Simulation summary

## ordered Al₀.₅In₀.₅N (P3m1)
r2SCAN+D3(BJ) results
remark: doubtful: it includes the strain energy of another functional's geometry
ΔH_mix relative to AlN (P63mc) and InN (P63mc): 124.6 meV per atom